DFT results

We ran LDA against the same mixture on Mn11O24Si in No. 3 (compare: mixture) and found that its energy in LDA above the mixture of its competing phases is 17 meV per atom.
We ran r2SCAN on PaBO4 in I41/amd and found that its energy of formation is -3.29 eV/atom.